{"compound": "AuGeTaO5", "space_group": "No. 15", "method": "r²SCAN+D3(BJ)-ATM", "mean electronic relative permittivity": 4.656, "long-wavelength refractive index (mean over directions)": 2.158}
{"compound": "Sr3BPO3", "space_group": "No. 194", "method": "r2SCAN meta-GGA", "mean electronic relative permittivity": 4.386, "long-wavelength refractive index (mean over directions)": 2.094, "birefringence (extraordinary less ordinary index)": -0.086}
{"compound": "Mg3HgZn4Te8", "space_group": "P3m1", "method": "DFT (PBEsol)", "remark": "doubtful", "mean electronic relative permittivity": 8.191, "mean lattice thermal conductivity at 300 K [W/(m K)]": 2.623, "lattice thermal conductivity across the c axis at 300 K [W/(m K)]": 3.267, "lattice thermal conductivity along the c axis at 300 K [W/(m K)]": 1.335, "mean lattice thermal conductivity at 300 K with a single isotope of each element [W/(m K)]": 2.674, "long-wavelength refractive index (mean over directions)": 2.862}
{"compound": "potassium lithium antimonide (K2LiSb)", "space_group": "No. 216", "method": "DFT (PBEsol)", "remark": "doubtful", "mean electronic relative permittivity": 7.596, "long-wavelength refractive index (mean over directions)": 2.756}
{"compound": "lithium zinc gallium sulfide (LiZn2GaS4)", "space_group": "No. 121", "system": "at 10 GPa", "method": "SOGGA", "mean electronic relative permittivity": 5.695, "long-wavelength refractive index (mean over directions)": 2.386, "birefringence (extraordinary less ordinary index)": 0.021}
{"compound": "Ba4B2O6BrCl", "space_group": "No. 156", "method": "HLE16", "mean electronic relative permittivity": 2.684, "long-wavelength refractive index (mean over directions)": 1.638, "birefringence (extraordinary less ordinary index)": -0.061}
{"compound": "Ba2Se3", "space_group": "Cmc21", "method": "r²SCAN+D4", "mean electronic relative permittivity": 7.165, "long-wavelength refractive index (mean over directions)": 2.677}
{"compound": "AgInAt4", "space_group": "No. 82", "system": "+1.6% biaxial strain in the (001) plane", "method": "DFT (PBEsol)", "remark": "doubtful", "mean electronic relative permittivity": 6.254, "long-wavelength refractive index (mean over directions)": 2.501}